With SCAN, we obtain for orthorhombic Al4TeSeS2 (Fmm2) a density of states within about 0.2 eV of the Fermi level of 0.095 states/eV per atom. Calculations on Cu2AlGaO4 (P-3m1) with PBEsol (remark: without LO-TO splitting) yield a highest zone-center phonon frequency of 775 cm⁻¹. Calculations on orthorhombic Sr2YInTe5 (Cmc2_1) with PBE yield a bulk modulus of 30 GPa. With LDA, we obtain for CuMnSe2 (P3m1) a density of states within about 0.2 eV of the Fermi level of 0.543 states/eV per atom, a mean Fermi velocity of 3.561 10⁵ m/s, a spin polarisation near the Fermi level of 59.15 % and a largest spin moment on one atom of 3.803 μB. Calculations on In2AlN3 (P3m1) with PBEsol yield a volume of 13.8 Å³ per atom. With PET-MAD-S 1.6 (machine-learned potential), we obtain for orthorhombic Al3PAsSb (Imm2) (remark: without LO-TO splitting) a highest zone-center phonon frequency of 401 cm⁻¹. Calculations on cubic cesium cadmium trichloride (CsCdCl3) (Pm-3m) (in the unit cell of CsCdBr3) with PBEsol yield a bulk modulus of 15 GPa. Calculations on cubic elemental magnesium (Mg) (Fm-3m) with r2SCAN+D4 yield an elastic constant C44 of 29.86 GPa, a Poisson's ratio (Hill average) of 0.320, a longitudinal speed of sound in a polycrystal of 5.833 km/s, a transverse speed of sound in a polycrystal of 3.003 km/s and an elastic Debye temperature of 354.5 K. As measured, Mg (P63/mmc) has a longitudinal speed of sound of 5770 m/s, or 5.77 km/s (mean value). As measured, Mg (hcp, P63/mmc) has a Debye temperature of 330 K (298 K, calorimetric). As measured, Mg (phase not stated) has a Poisson's ratio of 0.28 (120 K) and a transverse speed of sound of 3.05 km/s (polycrystal, drawn and annealed).